(010)-oriented monoclinic La3RuTe surface [C2/m, #12], 8.6 Å film | N12 (remark: doubtful: it includes the strain energy of another functional's geometry) | E_surf 0.8 J/m²
zinc-blende BeSe [F-43m], Ge substituting for Se, 1 in 27 | r²SCAN | cell spin magnetic moment 2 μB | max. atomic spin moment m_s 0.452 μB
rhombohedral CaNbO3 [R3c, #161], Ag atom occupying a Ca lattice site, 1 in 6 | HSE06 | substitution energy E_sub 3.7 eV
(100)-oriented tetragonal SrScPd2Al surface [I-4m2, #119], 4.3 Å film | vdW-DF | calculated bandgap energy 0.0 eV
wurtzite indium arsenide, Bi atom occupying an In lattice site, 1 in 18 | r²SCAN (remark: doubtful) | cell spin magnetic moment 0.230 μB | max. atomic spin moment m_s 0.025 μB
(010)-oriented monoclinic TlNi3O6 surface [C2/m, #12], 12.7 Å film | r²SCAN (remark: doubtful) | E_vac − E_VBM 5.6 eV
triclinic Ba3MgAg3 [P-1, #2], neutral Mg vacancy, 28-atom cell | r²SCAN | DOS near E_F (about ±0.4 eV) 0.680 states/eV per atom
cadmium telluride (CdTe), Pd atom occupying a Cd lattice site, 1 in 16 | LDA (remark: doubtful) | substitution energy E_sub 1.3 eV
(010)-oriented orthorhombic MnCoB2 surface [Pmc2_1, #26], 7.9 Å film | r²SCAN | net spin moment 1.0 Bohr magnetons per atom
monoclinic Hf3S4SeTe [Cm, #8], free-standing 2D crystal, 2 layers | r²SCAN+D3(BJ) | cleavage energy E_cl 0.3 J/m²
Sc3Ta2NbC6 [C2/m], (010) surface, 9.5 Å film | HSEsol+SOC (remark: doubtful: it includes the strain energy of another functional's geometry) | E_surf 3.4 J/m²
orthorhombic PtNi2B [Cmcm, #63], neutral interstitial O atom, 24-atom cell, from the pure elements | r²SCAN+rVV10 | E_f 0.5 eV
(100)-oriented monoclinic Ag2Al surface [C2/c, #15], 3.5 Å film | BEEF-vdW | E_vac − E_F 4.5 eV
tetragonal Ba2Sr4Bi3O2 [I4/mmm, #139] | r²SCAN | a-axis lattice constant 5.114 Å | c 27.73 Å | theoretical density 5.881 g/cm^3 | mean nearest-neighbour distance 2.835 Å | separation of the closest pair of atoms 2.560 Å
triclinic ordered MgPbSe1.5Te0.5 [P1, #1], neutral Mg antisite on the Pb site (next to 5 Se and 1 Te), 32-atom cell, from the pure elements | PBEsol | E_f -1.3 eV
orthorhombic silver selenide (Ag2Se) [Pnma, #62], (100)-oriented surface, 10.5 Å film | TM (remark: doubtful: it includes the strain energy of another functional's geometry) | E_surf 0.3 J/m²
monoclinic ordered In0.375Ga0.125Al0.5As [Cm, #8], Si atom occupying an In lattice site (site 3 of 3), 1 in 6 | LDA (remark: doubtful) | cell spin magnetic moment 0.000 μB | max. atomic spin moment m_s 0.000 μB
cubic ZrAuZn2 [F-43m, #216], Ni atom occupying a Zn lattice site (next to 4 Au and 4 Zn), 1 in 16 | HSE06 (remark: doubtful: it includes the strain energy of another functional's geometry) | substitution energy E_sub -0.1 eV
rhombohedral CaAl2B2O7 [R32, #155], Sn atom occupying an Al lattice site, 1 in 8 | TASK | cell spin magnetic moment 0.997 μB | max. atomic spin moment m_s 0.348 μB
monoclinic IrNiSe4 [C2/m, #12], free-standing 2D crystal, 1 layer | HSEsol | DOS near E_F (about ±0.2 eV) 0.234 states/eV per atom
(101)-oriented tetragonal ScTi2Ga4 surface [I4/mmm, #139], 16.6 Å film | r²SCAN | DOS near E_F (about ±0.2 eV) 0.822 states/eV per atom
tetragonal BeCdGeO4 [I-4, #82], Pb atom occupying a Ge lattice site, 1 in 5 | HSE06 (remark: doubtful: it includes the strain energy of another functional's geometry) | substitution energy E_sub 4.2 eV
orthorhombic HfCoSi [Pnma, #62] | HSE06 (remark: doubtful: it includes the strain energy of another functional's geometry) | formation enthalpy -0.7 eV per atom
Zr4NbN4 [I4/m], neutral Zr-on-Nb antisite, 36-atom cell | r²SCAN | average outward displacement of the defect's nearest neighbors 0.020 Å | maximum host-atom displacement Δr_max 0.027 Å
monoclinic Pb5SnS5Te [Cm, #8], neutral Pb self-interstitial, 36-atom cell | HSE06 | calculated largest eigenvalue gap in the neighborhood of the Fermi level 0.643 eV | calculated energy gap between occupied and unoccupied states 0.321 eV
hexagonal UReB3 [P6_3/mmc, #194] | HISS | DOS near E_F (about ±0.4 eV) 0.148 states/eV per atom
(10-10)-oriented trigonal Sc2Au3In surface [P-3m1, #164], 12.3 Å film | r²SCAN | DOS near E_F (about ±0.2 eV) 0.515 states/eV per atom
tetragonal Sc2Zn2Sn [P4/mbm, #127], neutral Sc vacancy, 30-atom cell | mBEEF | DOS near E_F (about ±0.4 eV) 0.570 states/eV per atom
SnBiSbTe4, neutral Te antisite on the Sb site in a sheet, 28-atom cell, from the pure elements | PET-OMat-S (machine-learned potential) | E_f 0.9 eV
(100)-oriented tetragonal BaCuCrAs2 surface [I-4m2, #119], 8.1 Å film | PBEsol | E_vac − E_F 3.7 eV
rhombohedral BaSr3O3 [R3m, #160] | N12 | m_h* (harmonic average over directions) 1.202 m₀ | G_H 13.16 GPa | E_VRH 35.68 GPa | largest normal-mode wavenumber at the simulation cell's Brillouin-zone center 352.1 1/cm | mixing energy relative to Ba4O3 and Sr4O3 in the P-43m structure 8.058 meV per atom | Poisson's ratio ν_H in the Hill approximation 0.355
(100)-oriented orthorhombic Zr3N2 surface [Immm, #71], 9.8 Å film | r²SCAN | E_vac − E_F 3.0 eV